First-principles data

Formula & Symmetry & System & Method & Average volume per atom [Å³ per atom] \\
\hline
Pt1 S2 Sn1 Te2 & Imm2 & -2% [010] uniaxial strain & DFT (r2SCAN) & 26 \\
C1 Pb2 & Fm$\bar{3}$m & - & optB86b-vdW & 23 \\